Calculated properties

We ran r2SCAN+D3(BJ) on Ti₆Sn₂O(111) surface in Fm3̄m, #225 (19.1 Å film) and found that its surface energy is 2.06 J/m2.

We ran HSE06 on Ga₂Al₂N₃P in Cmm2, #35 and found that its lattice constant a is 6.608 Å, its lattice constant b is 6.699 Å and its lattice constant c is 4.683 Å.